Computed values

Formula, Case, Functional, Remark, Quadrupole interaction constant C_Q of the ⁷¹Ga nucleus [MHz], Quadrupole asymmetry parameter η
a-InGaZnO4 obtained at a quenching rate of 3 K ps⁻¹, "Ga atom (bonded to 4 O; 3.50 Å from the defect) at an O vacancy (charge +2; the missing O was bonded to 2 In, 1 Ga and 1 Zn; nearest metals In at 2.4 Å, In at 2.5 Å, Zn at 2.5 Å, Ga at 2.9 Å and Ga at 3.4 Å)", DFT (r2SCAN), such values missed their lab check; a learned potential made the glass, 16.9, 0.26